DFT results

Q: What does DFT-PBE give for Cd2Zn2S3Se [P3m1] (on the lattice of Mg2Zn2S3Se)?
A: The lowest Γ-point phonon frequency excluding acoustic modes (imaginary reported as negative) is 29.82 1/cm.

Task: estimate the PET-OMAD-S (machine-learned potential) result for In3Ga3P4As2 [Cm].
Answer: lowest Γ-point phonon frequency excluding acoustic modes (imaginary reported as negative) 51.37 1/cm

Q: What does PET-MAD-S 1.6+D3(BJ) (machine-learned potential) give for silica (SiO2) [I4/mcm]?
A: The lowest Γ-point phonon frequency excluding acoustic modes (imaginary reported as negative) is 218.1 1/cm.

Task: estimate the DFT-PBEsol result for rock-salt NbC [Fm-3m] (-4.5% biaxial strain in the (111) plane, other dimensions held).
Answer: lowest Γ-point phonon frequency excluding acoustic modes (imaginary reported as negative) 638.5 1/cm

Q: What does DFT-PBE give for Ga2AlN3 [Imm2]?
A: The lowest Γ-point phonon frequency excluding acoustic modes (imaginary reported as negative) is 173.4 1/cm.

Task: estimate the PET-OMat-S (machine-learned potential) result for a 2D sheet of copper tungsten sulfide (Cu2WS4).
Answer: lowest Γ-point phonon frequency excluding acoustic modes (imaginary reported as negative) 89.70 1/cm

Task: estimate the CHGNet 0.3.0 (machine-learned potential) result for ZrBeSi [P6_3/mmc].
Answer: lowest Γ-point phonon frequency excluding acoustic modes (imaginary reported as negative) 61.92 1/cm

Task: estimate the DFT-PBEsol result for Ti2NBr [P-6m2] (-1% biaxial strain in the (0001) plane).
Answer: lowest Γ-point phonon frequency excluding acoustic modes (imaginary reported as negative) 166.1 1/cm

Task: estimate the optB88-vdW result for titanium monosilicide (TiSi) [Cmmm] (+4.5% biaxial strain in the (001) plane).
Answer: lowest Γ-point phonon frequency excluding acoustic modes (imaginary reported as negative) 106.6 1/cm

Q: What does DFT-PBE give for SnGeSi2O8 [C2]?
A: The lowest Γ-point phonon frequency excluding acoustic modes (imaginary reported as negative) is 61.47 1/cm.

Q: What does MACE-MPA-0 (machine-learned potential) give for MgHfTa2O8 [P2]?
A: The lowest Γ-point phonon frequency excluding acoustic modes (imaginary reported as negative) is 90.39 1/cm.

Task: estimate the RPBE result for rhombohedral BaTiO3 [R3m].
Answer: lowest Γ-point phonon frequency excluding acoustic modes (imaginary reported as negative) 136.6 1/cm, direction-averaged optical dielectric constant 5.166, orientationally averaged refractive index in the long-wavelength limit 2.273 and birefringence (ne − no) -0.178
Experimentally, BaTiO3 (P4mm) has an electronic permittivity of 5.8 (from n squared). Experimentally, BaTiO3 (perovskite) has a refractive index of 2.4 (optical). Experimentally, BaTiO3 (tetragonal, P4mm) has a size of the birefringence of 0.055 (single crystal, 298 K, negative, n_c - n_a = -0.055).

Task: estimate the MACE-MPA-0 (machine-learned potential) result for NbTaCSi [R3m].
Answer: lowest Γ-point phonon frequency excluding acoustic modes (imaginary reported as negative) 113.5 1/cm

Task: estimate the MACE-MPA-0 (machine-learned potential) result for AuGaAsCl [I212121].
Answer: lowest Γ-point phonon frequency excluding acoustic modes (imaginary reported as negative) 30.87 1/cm

Task: estimate the MACE-MPA-0 (machine-learned potential) result for Hf2NbCr2N5 [R3m].
Answer: lowest Γ-point phonon frequency excluding acoustic modes (imaginary reported as negative) 79.92 1/cm

Task: estimate the PET-OMat-S (machine-learned potential) result for Au4N3Cl3 [C2].
Answer: lowest Γ-point phonon frequency excluding acoustic modes (imaginary reported as negative) 61.33 1/cm

Q: What does PET-OMat-S (machine-learned potential) give for Au4GaSb [R3]?
A: The lowest Γ-point phonon frequency excluding acoustic modes (imaginary reported as negative) is -28.10 1/cm.

Task: estimate the EAM (force field) result for Au2Pb [Fd-3m] (+3.6% biaxial strain in the (110) plane, other dimensions held).
Answer: lowest Γ-point phonon frequency excluding acoustic modes (imaginary reported as negative) 35.12 1/cm

Task: estimate the PBE+D3(BJ) result for Sb2SeTe2 [R3m].
Answer: lowest Γ-point phonon frequency excluding acoustic modes (imaginary reported as negative) 53.74 1/cm

Q: What does DFT-PBE give for Nb2CN [R-3m] (+0.8% uniaxial strain along [0001])?
A: The lowest Γ-point phonon frequency excluding acoustic modes (imaginary reported as negative) is 159.3 1/cm.

Task: estimate the PET-OMat-S (machine-learned potential) result for Ru2IrNi [P-6m2].
Answer: lowest Γ-point phonon frequency excluding acoustic modes (imaginary reported as negative) 122.5 1/cm

Task: estimate the DFT-PBEsol result for In3Al5N8 [Pm] (on the lattice of Ga3Al5N8).
Answer: lowest Γ-point phonon frequency excluding acoustic modes (imaginary reported as negative) 64.46 1/cm, direction-averaged optical dielectric constant 5.332 and orientationally averaged refractive index in the long-wavelength limit 2.309

Task: estimate the MACE-MPA-0 (machine-learned potential) result for PbGeSiN4 [Pm].
Answer: lowest Γ-point phonon frequency excluding acoustic modes (imaginary reported as negative) 38.91 1/cm

Task: estimate the DFT-PBE result for t-lanthanum niobate.
Answer: lowest Γ-point phonon frequency excluding acoustic modes (imaginary reported as negative) 90.08 1/cm